DFT results

Within r²SCAN, B31 rhodium silicide (NSP calculation) is found to have a bulk modulus of 212 GPa.